First-principles data

Within r2SCAN+rVV10, the etch step *Ga + *NH + HF(g) + H2O(g) → *Ga-F + *NH-H + H2O(g) (HF splitting its H-F bond over Ga and NH, with H2O as the proton's relay) on GaN(10-10) surface with one terminal Ga-F bond per top-layer Ga and one terminal N-H bond per top-layer N (simulation cell of 0.99 nm²) (remark: the saddle covers only a later part of the step; charges from the smooth valence density) is found to have a Bader charge of the reacting Ga atom at the transition state of 1.84 e, a Bader charge of the reacting N atom at the transition state of -1.57 e, a Bader charge of the reacting F atom at the transition state of -0.78 e and a Bader charge of the reacting O atom at the transition state of -1.27 e.

Within ωB97M-V/SMD//B3LYP-D4, OH⁻-induced splitting of Si(SiH3)2(OH)-GeH3 (SiGe model cluster) at its Si–Ge bond under aqueous conditions (extra explicit waters: 3, etchant: 1 M, mechanism: associative) (remark: this method missed its lab check) is found to have a Gibbs energy of the reactant complex relative to the separated reactants (25 °C) of -17.0 kJ/mol, a Gibbs energy of the first transition state relative to the separated reactants (Si-O forms and H transfer, 25 °C) of 31.5 kJ/mol, a Gibbs energy of the first intermediate relative to the separated reactants (adduct, 25 °C) of -0.8 kJ/mol, a Gibbs energy of the second intermediate relative to the separated reactants (with the bond broken and a new group on the center, 25 °C) of -21.7 kJ/mol, a Gibbs energy of the third transition state relative to the separated reactants (H transfer, 25 °C) of -2.8 kJ/mol and a Gibbs energy of the product complex relative to the separated reactants (25 °C) of -82.4 kJ/mol.

Within optB88-vdW//rev-vdW-DF2, the reaction Ir(MeCp)(cod)* + O* → Ir(MeCp)* + cyclo[CH(O)CH2CH2CHCHCH2CH2CH]* on Ir(111) precovered with 7.4 O per nm² (1.61 nm² cell, cod: 1,5-cyclooctadiene) (remark: the same calculation in rev-vdW-DF2 missed its lab check on clean surfaces' barriers; includes a transfer of charge that depends on the cell, and is probably overstated; DFT didn't follow the whole path) is found to have an activation barrier from the separately adsorbed reactants of 2.37 eV.

Within r2SCAN ΔSCF on r2SCAN+rVV10 geometries, a Si atom (in SiH2; bonded to 2 H, and to 2 O of the surface) of reacted SiH2Cl2 (split into SiH2 (on O) and 2 × Cl (with no bond to the surface)) on hydroxylated MgO(111), with 13.1 bridging OH per nm² (coverage 1.09 per nm²) (remark: its lab check passed, but had no case like this; other products may be lower) is found to have a core-level Si 2p3/2 binding energy (from the vacuum level of the adsorbate-free surface, calibrated to one measured line) of 104.76 eV.

the second transition state of the H3PO4 wet etch step cutting the Sn-N bond of SnF3-NHSn(OH)3, a cluster standing in for the oxidised surface of tin nitride (3 further explicit waters, etchant at 1 mol/L, a path on which the metal first binds the new group; at this point: Sn-N breaks) was studied in B3LYP-D4/C-PCM, where its Sn-N distance (bond to the leaving group) equals 2.956 Å and its magnitude of the imaginary frequency equals 93 cm-1.

Within ωB97X-D3(BJ), the gas-phase protolysis W(NH2)2F4 + NH3 → W(NH2)3F3 + HF is found to have a reaction entropy at 298 K and 1 bar of -18.1 J/(mol K) and a zero-point contribution to the reaction enthalpy of -1.0 kJ/mol.

Within r2SCAN with a full core hole, an O atom (neighbours Ga at 1.84 Å (which has 4 O), Ga at 1.87 Å (4 O), Ga at 1.88 Å (4 O)) in amorphous oxide of Ga and Zn in the atomic ratio 2:1 (non-defective cell, melt-quench realization 1, spectrum broadened by 1 eV, photon energies calibrated using the experimental ZnO peak) (remark: such values missed their lab check; a learned potential made the glass) is found to have an onset of the O K-edge absorption (where the cross-section reaches 0.25 Mb) of 533.39 eV, a centroid of the O K-edge absorption (over 528 to 548 eV) of 538.93 eV, a peak energy of the O K-edge absorption (1st of 3 peaks) of 535.2 eV, a peak energy of the O K-edge absorption (2nd of 3 peaks) of 538.4 eV and a peak energy of the O K-edge absorption (3rd of 3 peaks) of 547.2 eV.

Mo((CH3)3CN)2(N(CH3)2)2 adsorbed on Mo(321) precovered with 1.8 (CH3)3CN per nm² (in-plane cell area 1.67 nm²) was studied in rev-vdW-DF2 (remark: this method missed its lab check on clean surfaces; it may split as it lands; an adsorbed state may be short-lived), where its change in adsorption energy from the clean surface (positive if weaker) equals 0.96 eV.

Within r2SCAN+rVV10, interstitial C at the coincidence interface of Si-terminated CoSi2(111) with two sheets of graphene (1.10 nm² per solute atom, 3:7 coincidence of surface unit cells, 10.9° in-plane rotation, strain in graphene of 0.1% and 0.1%) (remark: the same calculation in r2SCAN missed its lab check; an idealized interface, with no sites tried inside the graphene; it's nearly two separate defects in one place; on the faces it's nearly two separate defects) is found to have a Rice-Wang change in the work of separation per solute atom (negative if embrittling) (solute on the CoSi2 fracture surface) of -0.03 eV.

the aqueous species PdBr(H2O)3⁺ (square-planar coordination, spin singlet) was studied in B3LYP-D4/C-PCM with no outer waters, where its highest harmonic wavenumber equals 3786 cm-1.

An O atom (in C7H12NOZr; bonded to H and Zr) of the adsorbed product of the step O-Zr(C5H5)(NMe2)2* + H2O → O-Zr(C5H5)(NMe2)(OH)* + HNMe2 (earlier: ZrCp(NMe2)3 binds at O-H and loses NMe2 as HNMe2) on OH-terminated amorphous InGaZnO4 (6.9 OH nm⁻²) (θ = 0.86 nm⁻²) was studied in HSE06 ΔSCF on r2SCAN+rVV10 geometries (remark: its lab check passed, but had no case like this; one small patch, and a learned potential made the glass; the surface is metastable, as it has a lower form; the product may have lower forms), where its core-level O 1s binding energy (from the vacuum level of the adsorbate-free surface, calibrated to one measured line) equals 535.69 eV and its core-level O 1s binding-energy shift (relative to the substrate's own line) equals 1.15 eV.

Within rev-vdW-DF2, Si3H8(ads) → SiH3SiH2SiH2(ads) + H(ads) on TaSi2(10-12) (Si termination, Cl precoverage 9.2 nm⁻²) (in-plane cell area 1.53 nm²) (remark: this method missed its lab check on clean surfaces' barriers; the layer has a lower arrangement that the search missed; the surface itself rearranges; the layer rearranges into a higher form than its reference, and a lower one may exist; may include a further rebuilding of the surface; the layer is metastable; getting through the layer probably has a higher barrier) is found to have an energy of the transition state relative to the gas-phase reactant of 0.53 eV.

An ordered monolayer of the phosphonic acid C6H2F5O3P (R-PO(OH)2 → RPO3H* + H*, R = pentafluorophenyl, H* on a surface anion) on unmodified HfO2(001) in the monoclinic phase (2.53 molecules/nm², 2 per cell) was studied in BEEF-vdW on rev-vdW-DF2 geometries (remark: this kind of calculation missed its lab check; such changes were mostly too negative; the surface may rebuild to a lower form; protons moved, so the layer isn't quite the equation's product; includes a rearrangement of the surface), where its change in work function on coating (the step in the vacuum level, with no band bending) equals -0.92 eV.

AlClI adsorbed on Al/Cu-terminated θ-CuAl2(101) was studied in optB88-vdW//rev-vdW-DF2 (remark: the same calculation in rev-vdW-DF2 missed its lab check), where its formation energy (against Al(s), HCl(g), HI(g) and H2(g)) equals -3.25 eV.

Within transition-state theory on rev-vdW-DF2//r2SCAN+rVV10, the etch step (*N)3Si(NH2) + HF(g) + NH3(g) → (*N)3SiF + NH3(g) + NH3(g) (HF replacing NH2, with NH3 as the proton's relay) on NH2/NH-terminated a-Si3N4 (4.3 NH2 nm⁻², 4.3 NH nm⁻²) (reaction site: Si, initial bonds to N: 1.72, 1.75, 1.77 and 1.77 Å, bond broken: 1.72 Å, cell area: 1.16 nm²) (remark: r2SCAN+rVV10 missed its lab check on barriers; its edge-sharing tetrahedra may be unusually reactive; one patch of a glass that a learned potential made; one site of one small amorphous model; the barrier may be largely the molecule's release from another site; the surface is metastable, as it has a lower form) is found to have a log10 of the rate constant of crossing the barrier in s⁻¹ (from the adsorbed state, 25 °C) of -9.2 and a log10 of the rate constant of crossing the barrier in s⁻¹ (from the adsorbed state, 250 °C) of 0.3.

Within r2SCAN on HSE06 geometries, C on Al's site next to Mg on Al's site in α-Al2O3 in R-3c (charge +3, spin 3/2, about C1 symmetry, nucleus: O with 4 Al at 1.88 to 2.07 Å, 4.59 Å from the atom with the most spin) (remark: the ground state is unsure; in a test radical the isotropic part was over 25% off the all-electron value) is found to have an isotropic ¹⁷O hyperfine coupling a of -14.5 MHz and an axial ¹⁷O hyperfine coupling b (A∥ = a + 2b) of -14.2 MHz.

Within B3LYP-D4/C-PCM, the second transition state in the aqueous cleavage of the Si-H bond of SiH2(SiH3)-H (a cluster model of silicon) by water (helped by NH3) (3 further explicit waters, etchant at 1 mol/L, associative path; at this point: Si-N forms, Si-H breaks and H transfer) is found to have a Si-H distance (bond to the leaving group) of 1.937 Å, a magnitude of the imaginary frequency of 1145 cm-1, a Si-N distance (forming bond) of 3.709 Å and an angle between the forming bond and the bond to the leaving group of 33 degrees.

An In atom (bonded to 6 O at 2.10 to 2.31 Å) in amorphous oxide of In and Zn in the atomic ratio 2:1 (pristine, quenched model 5) was studied in LAK on r2SCAN geometries (remark: such values missed their lab check, which had only other elements; a learned potential made the glass), where its quadrupole coupling C_Q of ¹¹⁵In equals 142 MHz.

HfN in Fm-3m (fully relaxed (110)[1-10] shear deformation) was studied in RPBE, where its true shear stress (at 1.4% shear strain) equals 3.19 GPa, its true shear stress (at 3.5% shear strain) equals 7.71 GPa and its true shear stress (at 7% shear strain) equals 14.5 GPa.

Within r²SCAN, S on O's site next to a vacancy of O in β-Ga2O3 in C2/m (on the O site with 3 Ga neighbours at a mean 1.91 Å and the O site with 4 Ga neighbours at a mean 2.01 Å, net spin 0 μB at charge +2 and 1 μB at charge +1, in a metastable form at charge +1) (remark: one charge is never the lowest (negative U); one charge would lose its carrier to a band; such values missed their lab check) is found to have a relaxation energy (charge +2, from the geometry of charge +1) of 0.74 eV, a Huang Rhys factor (charge +2, from the geometry of charge +1) of 20, an effective phonon energy (charge +2, along the +2/+1 configuration coordinate) of 28 meV and an effective phonon energy (charge +1, along the +2/+1 configuration coordinate) of 15 meV.

a near-interface O vacancy in polar-face SiO2/4H-SiC interface model 3 (0.8 Å into a-SiO2 from interface 1, SiO2/4H-SiC(0001) (Si face), 2 Si neighbors) was studied in HSE (remark: one site in one model; this method missed its lab check), where its effective correlation energy U (charge +1) equals -1.73 eV.

Within transition-state theory with Eckart tunneling on PBE0-D3(BJ)//ωB97X-D3(BJ), the gas-phase protolysis PtF6 + N2H4 → Pt(NH2NH)F5 + HF (remark: the same calculation in ωB97M-V missed its lab check on rates; in ωB97M-V at 300 °C it's limited by collisions, so only an upper bound; overstated, as the saddle lies below the reactants; strong spin-orbit coupling is left out) is found to have a log10 of the rate constant in cm³ molecule⁻¹ s⁻¹ (100 °C, high-pressure limit) of -9.4, a log10 of the rate constant in cm³ molecule⁻¹ s⁻¹ (200 °C, high-pressure limit) of -9.3, a log10 of the rate constant in cm³ molecule⁻¹ s⁻¹ (300 °C, high-pressure limit) of -9.3 and a log10 of the rate constant in cm³ molecule⁻¹ s⁻¹ (400 °C, high-pressure limit) of -9.3.

One impact of a neutral 25 eV H atom on monolayer of WSe2 (incident along the normal, on a line that passes 0.51 Å from Se at the top and 1.48 Å from W 1.7 Å below the top, slab at 0 K) was studied in r2SCAN molecular dynamics (remark: the pseudopotentials make the closest collision's repulsion too low; one trajectory, not a mean), where its kinetic energy of the atoms that stay (at the run's end, after 80 fs) equals 0.89 eV, its gain in potential energy (at the run's end, after 80 fs) equals 0.72 eV and its energy carried off by the damping that stands for the surrounding solid (at the run's end, after 80 fs) equals 0.00 eV.

Within r2SCAN+rVV10, N2 adsorbed on Si(111), with one CH3 on each top Si atom (coverage 0.87 per nm², intact) is found to have a shortest nonbonded distance from adsorbate N to surface H of 2.89 Å and a largest change in N-N bond length on adsorption of 0.001 Å.